Simulation summary

* cubic strontium manganite: r²SCAN E_form -2.59 eV per atom
* Mn₂Fe in #139, (103)-oriented surface: r²SCAN WF 4.31 eV
* antifluorite sodium oxide, nonmagnetic calculation: r²SCAN+U shear modulus G 34.8 GPa, modulus of elasticity 85.4 GPa
* SC16 GaAs in Pa-3: r²SCAN density ρ 5.70 g/cm³, energy above the convex hull of competing phases 164 meV per atom, crystal binding energy relative to isolated atoms 3.14 eV per atom, density of states at the Fermi level 0.00 per eV per atom; vs experiment: GaAs (F-43m): cohesive energy 3.26 eV per atom; GaAs (zincblende, F-43m): density 5.32 g/cm³ (300 K)
* PbTi₂O₆ in #12: HSE06 theoretical Eg^dir 2.70 eV, density ρ 6.18 g/cm³, energy above the convex hull of competing phases 33 meV per atom
* Mn₂ZrF₈·6H₂O in #15: derived from the RPA on the spins' coupling (on r²SCAN+U's orbitals) (remark: too small to rank the orders) RPA stabilisation of the most favourable antiparallel state with respect to the ferromagnet 1.8 meV per magnetic atom
* Sr2CdTeO6 in P21/c: r²SCAN, of the electrons alone, at long wavelengths refractive index 1.959, birefringence Δn 0.008
* monazite-type calcium selenate: r²SCAN density ρ 3.87 g/cm³, energy above the convex hull of competing phases 8 meV per atom, crystal binding energy relative to isolated atoms 4.47 eV per atom; vs experiment: CaSeO4 (tetragonal, I41/a): density 3.93 g/cm³